First-principles data

crystal  system  theory  remark  initial-state contribution to the Ga 1s binding energy shift from the average over Ga atoms in the defect-free film [eV]  initial-state Ga 1s core-level shift (CLS) from the same atom's binding energy in the pristine structure [eV]
amorphous oxide of Ga and Zn in the atomic ratio 1:1  Ga atom (bonded to 4 O; 3.94 Å from the defect) at an O vacancy (charge 0; the missing O was bonded to 2 Ga and 1 Zn; nearest metals Ga at 1.6 Å, Zn at 1.7 Å, Ga at 2.8 Å, Zn at 3.0 Å and Ga at 3.2 Å)  r2SCAN  not checked against measurements; a learned potential made the glass; with the core hole its sign may differ  -0.09  -0.13